DFT results

[r2SCAN on PBEsol geometries] tetragonal CuAl2 [I4/mcm], vacancies created by randomly removing Cu atoms, 6.2 per 100 lattice sites, or 19% of the Cu sites: approx. Cu share of PDOS(E_F) = 49 %, approx. Al share of PDOS(E_F) = 51 %
[r2SCAN on PBEsol geometries] orthorhombic YAl [Cmcm], randomly distributed substitutional Y on Al sites, 6.2 per 100 lattice sites, or 12% of the Al sites (remark: even the perfect host changes shape in PBEsol, so it may not keep this structure; a cell changed shape, which a film might not allow): approx. Y share of PDOS(E_F) = 95 %, approx. Al share of PDOS(E_F) = 5 %
[r2SCAN on PBEsol geometries] hexagonal NbSi2 [P6222], randomly distributed substitutional Nb on Si sites, 5.8 per 100 lattice sites, or 9% of the Si sites: approx. Nb share of PDOS(E_F) = 87 %, approx. Si share of PDOS(E_F) = 13 %
[r2SCAN on PBEsol geometries] cubic Mo [Im-3m], randomly distributed substitutional Si on Mo sites, 3.0 per 100 lattice sites: approx. Mo share of PDOS(E_F) = 100 %, approx. Si share of PDOS(E_F) = 0.0 %
[r2SCAN on PBEsol geometries] tetragonal WSi2 [I4/mmm], randomly distributed substitutional Si on W sites, 5.8 per 100 lattice sites, or 17% of the W sites: approx. W share of PDOS(E_F) = 62 %, approx. Si share of PDOS(E_F) = 38 %
[r2SCAN on PBEsol geometries] cubic ZrN [Fm-3m], randomly distributed substitutional H on N sites, 2.9 per 100 lattice sites, or 6% of the N sites: approx. Zr share of PDOS(E_F) = 83 %, approx. N share of PDOS(E_F) = 17 %, approx. H share of PDOS(E_F) = 0.0 %
[r2SCAN on PBEsol geometries] cubic Al2Sc [Fd-3m], vacancies created by randomly removing Sc atoms, 5.9 per 100 lattice sites, or 18% of the Sc sites: approx. Sc share of PDOS(E_F) = 81 %, approx. Al share of PDOS(E_F) = 19 %
[r2SCAN on PBEsol geometries] Mo3Al [Pm-3n], randomly placed Al atoms on Mo sites, 6.2 per 100 lattice sites, or 8% of the Mo sites: approx. Al share of PDOS(E_F) = 1 %, approx. Mo share of PDOS(E_F) = 99 %
[r2SCAN on PBEsol geometries] structurally amorphous PtAl, melt-quenched (remark: a learned potential made the glass): estimated proportion of the projected density of states (PDOS) at E_F due to Pt = 86 %, estimated proportion of the projected density of states (PDOS) at E_F due to Al = 14 %
[r2SCAN on PBEsol geometries] Pd2Si [P-62m], randomly placed Si atoms on Pd sites, 5.8 per 100 lattice sites, or 9% of the Pd sites (remark: many defects may have changed form on relaxing; a cell changed shape, which a film might not allow): approx. Si share of PDOS(E_F) = 21 %, approx. Pd share of PDOS(E_F) = 79 %
[r2SCAN on PBEsol geometries] orthorhombic NiSi [Pnma], randomly located carbon interstitial defects (C_i), 3.1 per 100 lattice sites, begun on the site that a DFT search chose (remark: the interstitials may not be on their most stable site): approx. Ni share of PDOS(E_F) = 81 %, approx. Si share of PDOS(E_F) = 17 %, approx. C share of PDOS(E_F) = 2 %
[r2SCAN on PBEsol geometries] hexagonal TaSi2 [P6222], randomly located oxygen interstitial defects (O_i), 3.2 per 100 lattice sites (remark: the interstitials may not be on their most stable site): approx. Ta share of PDOS(E_F) = 83 %, approx. Si share of PDOS(E_F) = 16 %, approx. O share of PDOS(E_F) = 1 %
[r2SCAN on PBEsol geometries] cubic CoSi2 [Fm-3m], randomly distributed substitutional C on Si sites, 12.1 per 100 lattice sites, or 18% of the Si sites (remark: the lattice partly rebuilt itself on relaxing; not fully relaxed): approx. Co share of PDOS(E_F) = 80 %, approx. Si share of PDOS(E_F) = 15 %, approx. C share of PDOS(E_F) = 5 %
[r2SCAN on PBEsol geometries] cubic NiSi2 [Fm-3m], randomly distributed substitutional Ge on Si sites, 5.8 per 100 lattice sites, or 9% of the Si sites: approx. Ni share of PDOS(E_F) = 65 %, approx. Si share of PDOS(E_F) = 30 %, approx. Ge share of PDOS(E_F) = 5 %
[r2SCAN on PBEsol geometries] structurally amorphous Mo3Si, melt-quenched (remark: not fully relaxed; a learned potential made the glass): estimated proportion of the projected density of states (PDOS) at E_F due to Mo = 98 %, estimated proportion of the projected density of states (PDOS) at E_F due to Si = 2 %
[r2SCAN on PBEsol geometries] HfAl [Cmcm], randomly placed Al atoms on Hf sites, 6.2 per 100 lattice sites, or 12% of the Hf sites: approx. Hf share of PDOS(E_F) = 89 %, approx. Al share of PDOS(E_F) = 11 %